We ran ωB97M-V//r²SCAN+rVV10 on HfCl4 adsorbed on methylated amorphous SiO2 with 2.8 Si-CH3/nm² and 1.4 OH/nm² (model of SiOCH) (simulation cell cross-section 1.45 nm²) (remark: not checked against measurements; one patch of a glass that a learned potential made; the slab may have a lower form) and found that its adsorption energy for molecular (undissociated) adsorption, negative if favourable is -1.10 eV.